Calculated properties

crystal & case & method & remark & result \\
\hline
Si(111), with one H on each top Si atom, after 5.2 exchanges per nm² of H for F & one impact of a neutral 25 eV Ar atom, incident along the normal, on a line that passes 1.28 Å from F 1.6 Å above the top and 1.25 Å from Si 0.1 Å below the top, slab at 0 K, depths below the host's highest atom, negative above it & r2SCAN molecular dynamics & one trajectory, not a mean & distance from the projectile to its nearest atom (at 1.2 fs) 3.24 Å; distance from the projectile to its nearest atom (at 7.1 fs) 2.65 Å; distance from the projectile to its nearest atom (at 13 fs) 2.12 Å; distance from the projectile to its nearest atom (at 19 fs) 1.78 Å; distance from the projectile to its nearest atom (at 21.5 fs) 1.76 Å; distance from the projectile to its nearest atom (at 25.5 fs) 1.90 Å \\
rearranged form of bare β-Si3N4(0001) & one impact of a neutral 25 eV C atom, incident along the normal, on a line that passes 1.78 Å from N 0.8 Å below the top and 0.46 Å from Si 1.9 Å below the top, slab at 0 K, depths below the host's highest atom, negative above it & r2SCAN molecular dynamics & one trajectory, not a mean & distance from the projectile to its nearest atom (at 20.5 fs) 1.78 Å; distance from the projectile to its nearest atom (at 26.3 fs) 1.89 Å; distance from the projectile to its nearest atom (at 74.5 fs) 1.19 Å; distance from the projectile to its nearest atom (at 171.4 fs) 1.29 Å; distance from the projectile to its nearest atom (at 292.5 fs) 1.11 Å; distance from the projectile to its nearest atom (at 450.8 fs) 1.24 Å \\